Simulation summary

LAK on r²SCAN geometries gives an O atom (bonded to 3 In and 1 Zn; 3.08 Å from the defect) at interstitial H (charge -1; as H on metal; nearest metals In at 1.8 Å, In at 2.7 Å, Zn at 2.8 Å, Zn at 2.9 Å and Zn at 3.5 Å) in amorphous In-Ga-Zn oxide (In:Ga:Zn = 2:1:1) (remark: such values missed their lab check; a learned potential made the glass; usually not the lowest form at this charge) a ¹⁷O NMR quadrupolar coupling parameter C_Q of -1.39 MHz.
rev-vdW-DF2 predicts that an ordered monolayer of the phosphonic acid C12H27O3P (R-PO(OH)2 → RPO3H* + ½ H2, R = dodecyl) on bare Pd(111) (3.81 molecules per nm², 1 per cell) (remark: not checked against measurements; r2SCAN+rVV10's magnetism here may be an artefact) has a SAM formation energy per molecule vs the unfunctionalized surface and gas-phase precursor (negative if exothermic) of -1.97 eV, a ΔE_rxn per unit area (vs uncoated surface + gas, negative if exothermic) of -7.5 eV/nm² and a substrate workfunction (WF) before SAM deposition of 5.60 eV.
ωB97M-V//ωB97X-D3(BJ) predicts that the product complex of the gas-phase protolysis Rh(CH2CHCHCH2)Cp + CH3OH → Rh(CH2CHCHCH2)(CH3O) + CpH (singlet) (remark: not checked against measurements) has an enthalpy at 298 K with respect to the infinitely separated reactants of 96.0 kJ mol⁻¹.
r²SCAN on r²SCAN+rVV10 geometries gives a surface Zr atom (bonded to 6 O, and to Cl of the adsorbate; 1.7 Å below the adsorbate-free surface's top heavy atom; one of 2 alike) beside intact adsorbed SiCl4 on hydroxylated m-ZrO₂(1̄11) at a bridging OH coverage of 4.5 nm⁻² (coverage 0.75 per nm²) (remark: partly dissociated, with a bond stretched by over 18%; a bond of the surface opens) a Bader effective charge of zirconium in the ground state of 2.62 e, a final-state Bader charge of Zr, including the core-hole charge of 2.66 e and an initial-state Zr 3d5/2 CLS range over like atoms (max − min) of 0.06 eV.